Computed values

DFT-HSE06 predicts that a substitutional carbon impurity at the oxygen site (C_O) in periclase (magnesium oxide) (charge +2, spin 1, about C2v symmetry, nucleus: Mg with 5 O at 1.90 to 2.16 Å and 1 C at 2.10 Å, 2.1 Å from the atom with the most spin, mean of 2 alike) (remark: this charge is never the stable one) has a ²⁵Mg NQCC of 9.28 MHz, an asymmetry of the EFG tensor of 0.29, a spin density integrated over the atom's Voronoi cell of 0.041 electrons, a s-projected spin magnetization within the atom's PAW sphere of -0.001 electrons, a p contribution to the site's PAW-sphere spin magnetisation of 0.005 electrons and a Nd↑ − Nd↓ in the atom's PAW sphere of 0.008 electrons.

RPBE on r²SCAN geometries predicts that one impact of a neutral 25 eV H atom on bare monoclinic HfO2(-111) (incident along the normal, on a line that passes 0.80 Å from O 1.2 Å below the top and 1.59 Å from Hf 1.2 Å below the top, slab at 0 K, at the moment of the greatest force on the projectile) (remark: not checked against measurements; one trajectory, not a mean) has a potential energy U, with U = 0 for the slab at rest and the projectile infinitely far away of 8.99 eV.

RPBE + defect scattering theory predicts that off-center Cl on the Al site in Al2La (#227) (remark: not checked against measurements) has a dilute-limit defect resistivity per at.% of 38.9 μΩ cm per at.%.

DFT (LDA) gives tetragonal (P42/nmc) HfO2 with Te on 6.25% of the cation sites (stress-free, one quasi-random Hf30Te2O64 cell) (remark: not checked against measurements; the tetragonal cell is distorted, and is tetragonal only on average) a shortest lattice parameter of the pseudocubic cell of 5.037 Å, a middle pseudocubic lattice parameter of 5.043 Å and a longest pseudocubic lattice constant of 5.137 Å.

ωB97X-D3(BJ) gives gaseous [(MgBr2)2]⁺ (doublet, cation of: magnesium dibromide dimer) a d(Mg–Mg) of 2.876 Å and a shortest Mg–Br distance of 2.434 Å.

scalar-relativistic r²SCAN gives an isolated pair of neutral Zr and Cd atoms (lowest electronic state found) an E(HOMO) at a distance of 1.3 Å of -3.82 eV, an E(HOMO) at a distance of 1.4 Å of -3.63 eV, an E(HOMO) at a distance of 1.5 Å of -3.37 eV, an E(HOMO) at a distance of 1.6 Å of -3.98 eV, an E(HOMO) at a distance of 1.8 Å of -3.90 eV and an E(HOMO) at a distance of 2 Å of -3.87 eV.

r²SCAN+rVV10 with HSE06 band edges gives Cl on S's site in 2H-WS2 (P63/mmc) (remark: this method missed its lab check) a maximum stable charge state, q_max of 1 e.

ωB97X-D3(BJ) gives the gas-phase reaction Al(CH3)3 + cyclo[NHSiH2NHSiH2] → Al(NHSiH2NHSiH2CH3)(CH3)2 (second reactant: a molecular model of a silazane ring of two Si; surface modeled: silicon nitride) an Al–C interatomic distance for the bond that reacts in the first reactant of 1.96 Å, a Mayer bond order of the reacting Al-C bond in the first reactant of 1.05 and a Hirshfeld atomic charge on aluminum in reactant 1 of 0.59 e.

transition-state theory on rev-vdW-DF2//r²SCAN+rVV10 predicts that Mo(CO)6 adsorbed on a full inhibitor layer of butanal (bound by butanal → C4H7O* + ½ H2; 4.0 per nm²), less one molecule per cell, on W(110) (clean surface) (1.48 nm² cell) (remark: not checked against measurements; with estimated vibrations) has a log10 of the molecular desorption rate constant in s⁻¹ at 150 °C of 12.5.

DD-PBE0 on r²SCAN+rVV10 geometries predicts that Ruddlesden-Popper Sr3Ti2O7 with 1 Sr replaced by La and 1 Ti replaced by Sc per 2 formula units (lowest arrangement found, stress-free, space group P1) (remark: not checked against measurements) has a theoretical VBM–CBM gap of 3.53 eV.

DFT-r2SCAN predicts that an In atom (bonded to 5 O; 3.88 Å from the defect) at an O vacancy holding one H (charge +1; as H on metal; the missing O was bonded to 3 In; nearest metals In at 2.2 Å, In at 2.2 Å, In at 2.3 Å, In at 3.8 Å and In at 3.8 Å) in a-In2O3 (remark: not checked against measurements; a learned potential made the glass; without the cell's charged background, about 0.2 eV higher per unit of positive charge; with the core hole its sign may differ) has an In 1s binding energy shift in the initial-state approximation, relative to the In mean in the pristine film of -0.46 eV and an initial-state ΔBE(In 1s) vs. the same atom without the defect of 0.06 eV.

DFT-r2SCAN predicts that La on Al's site next to interstitial O in α-Al2O3 (R-3c) (charge +1, C1 symmetry, atom: the defect's O, with 1 O, 1 Al and 1 La as neighbours) has a largest principal self-force constant with all other atoms frozen of 41.5 eV/Å², an on-site force constant along the intermediate principal axis (all other atoms fixed) of 20.9 eV/Å² and an on-site force constant along the softest direction (all other atoms fixed) of 7.39 eV/Å².

LAK on r²SCAN geometries predicts that a Zn atom (bonded to 4 O; 3.22 Å from the defect) at an O vacancy holding two H (charge +2; as one H on metal and a hydroxyl; the missing O was bonded to 1 In and 3 Zn; nearest metals Zn at 2.0 Å, Zn at 2.0 Å, In at 2.1 Å, Zn at 2.4 Å and Zn at 3.6 Å) in amorphous multicomponent oxide with In, Ga and Zn cations in a mole ratio of 1:1:2 (remark: such values missed their lab check; a learned potential made the glass) has a ⁶⁷Zn NMR quadrupolar coupling parameter C_Q of -18.8 MHz.

transition-state theory on r²SCAN+rVV10 predicts that tetrakis(dimethylamido)hafnium adsorbed on a full inhibitor layer of ethanol (bound by EtOH + OH* → C2H5O* + H2O; 4.7 per nm²) on amorphous Ta2O5 with 4.7 OH per 100 Å² of surface (1.27 nm² cell) (remark: not checked against measurements; one patch of a glass that a learned potential made; the slab has a lower form; with estimated vibrations) has an Arrhenius desorption activation energy of the intact molecule at 250 °C of 1.15 eV, a log10 of the prefactor of molecular desorption in s⁻¹ at 250 °C of 23.7, a log10 of the molecular desorption rate constant in s⁻¹ at 150 °C of 10.0 and a log10 of the molecular desorption rate constant in s⁻¹ at 250 °C of 12.7.

rev-vdW-DF2//r²SCAN+rVV10 gives an inhibitor layer of hexamethyldisilazane (bound by SiMe3(NHSiMe3) + H* → SiC3H9* + SiC3H11N) on amorphous SiO2 with a methylated surface, used as a model of SiOCH, having 2.8 Si-CH3 and 1.4 OH per square nanometer (1.45 nm² cell) (remark: r2SCAN+rVV10 missed its lab check on layers' densities and losses; another form might fill its gaps; one patch of a glass that a learned potential made; the slab may have a lower form) a saturation coverage, until sites run out or further molecules gain over 0.5 eV less than the first of 0.7 molecules per nm².

detailed balance with unit sticking on optB88-vdW//rev-vdW-DF2 predicts that CO_ads on molybdenum (110) (remark: the same calculation in rev-vdW-DF2 missed its lab check on binding energies) has a log10 of the desorption rate constant in s⁻¹ at 200 °C of -4.0, a log10 of the desorption rate constant in s⁻¹ at 300 °C of -0.5 and a log10 of the desorption rate constant in s⁻¹ at 400 °C of 1.8.